With vdW-DF-cx, we obtain for LaIn2BiTe4 (P2/m) an E_f of -0.64 eV per atom.
Calculations on monoclinic CoAu6In2 (C2/m, No. 12) with SevenNet-l3i5 (machine-learned potential) (remark: doubtful: it relaxed to a cell whose proportions differ from the given one's by over 8%) yield an E_f of -0.02 eV per atom.
Calculations on ZrPtSi (Pnma) with PET-OMat-S+D3(BJ) (machine-learned potential) yield an E_f of -1.24 eV per atom.
With r²SCAN, we obtain for rhombohedral LiAlPb2O6 (R3, No. 146) an E_f of -1.78 eV per atom.
Calculations on hexagonal HfCuSn (P6_3/mmc, No. 194) with r2SCAN+rVV10 yield an E_f of -0.31 eV per atom.
Calculations on trigonal CsKSnF6 (P312, No. 149) with LDA (remark: doubtful: it includes the strain energy of another functional's geometry) yield an E_f of -2.91 eV per atom.
Calculations on orthorhombic Mg2AsSb3 (Cmc2_1, No. 36) with r²SCAN yield an E_f of -0.11 eV per atom.
Calculations on TiPdGe (Pnma) with LDA (remark: doubtful: it includes the strain energy of another functional's geometry) yield an E_f of -0.78 eV per atom.
With rev-vdW-DF2, we obtain for hexagonal ZnPbSn4N2 (P-6m2, No. 187) (remark: doubtful: it includes the strain energy of another functional's geometry) an E_f of 0.23 eV per atom.
With GGA-PBEsol, we obtain for TiMnFePt (F-43m) an E_f of -0.38 eV per atom.
Calculations on Zn2HfSiO6 (R3) with LDA (remark: doubtful: it includes the strain energy of another functional's geometry) yield an E_f of -2.68 eV per atom.
With GGA-PBEsol, we obtain for MnFeCo2Ni4 (Pmm2) an E_f of -0.04 eV per atom.
Calculations on trigonal RbLiAgF6 (P-31c, No. 163) with mBEEF (remark: doubtful: it includes the strain energy of another functional's geometry) yield an E_f of -1.97 eV per atom.
Calculations on monoclinic Ca3MgB16 (Pm, No. 6) with SevenNet-l3i5 (machine-learned potential) yield an E_f of -0.26 eV per atom.
Calculations on RhNiCuAl (Pmmm) with HSE (remark: doubtful: it includes the strain energy of another functional's geometry) yield an E_f of -0.56 eV per atom.
With GGA-PBEsol, we obtain for monoclinic Ba3In2Ge4 (C2/m, No. 12) an E_f of -0.54 eV per atom.
With SevenNet-l3i5 (machine-learned potential), we obtain for rhombohedral PdAu2In4 (R-3m, No. 166) an E_f of -0.29 eV per atom.
Calculations on orthorhombic Zr3NbCN3 (Amm2, No. 38) with LDA (remark: doubtful: it includes the strain energy of another functional's geometry) yield an E_f of -1.70 eV per atom.
Calculations on hexagonal Sc2HfO (P6_3/mmc, No. 194) with MS2 (remark: doubtful: it includes the strain energy of another functional's geometry) yield an E_f of -1.55 eV per atom.
Calculations on tetragonal MnFe5Ni2 (P4/mmm, No. 123) with r²SCAN yield an E_f of 0.03 eV per atom.
With RPA@r2SCAN, we obtain for orthorhombic Ti2NbVSi4 (Pmmm, No. 47) an E_f of -0.38 eV per atom.
Calculations on paraelectric LiTaO3 with GGA-PBEsol yield an E_f of -2.75 eV per atom. In the lab, LiTaO3 (hexagonal, R3c) shows a formation enthalpy of -1419.2 kJ/mol (298 K).
Calculations on cubic V3IrN (Pm-3m, No. 221) with r²SCAN yield an E_f of -0.83 eV per atom.
Calculations on Cr3Ni (Pm-3n) with TM (remark: doubtful: it includes the strain energy of another functional's geometry) yield an E_f of 0.12 eV per atom.
Calculations on tetragonal Pt5InAl4 (P4/mmm, No. 123) with HSE yield an E_f of -1.02 eV per atom.
Calculations on monoclinic RbTlIn2Cl4 (P2/m, No. 10) with LDA (remark: doubtful: it includes the strain energy of another functional's geometry) yield an E_f of -1.18 eV per atom.
Calculations on trigonal Sn2WMoS8 (P3m1, No. 156) with r2SCAN+D3(BJ) yield an E_f of -0.53 eV per atom.
Calculations on trigonal SrPb2N2 (P-3m1, No. 164) with WC yield an E_f of -0.40 eV per atom.
With GGA-PBEsol, we obtain for CoPd5C2 (C2) an E_f of 0.16 eV per atom.
Calculations on Mg3Hg2STe4 (R3m) with vdW-DF-C09 yield an E_f of -0.63 eV per atom.
Calculations on tetragonal Cd4MnS4Se (I-4, No. 82) (ferromagnetic order) with GGA-PBEsol yield an E_f of -0.58 eV per atom.
Calculations on cubic KMgCl3 with SCAN+rVV10 yield an E_f of -2.25 eV per atom.